Simulation summary

1. Ta2Ti2CrVC6 (C2): AM05 theoretical band gap Eg 0.00 eV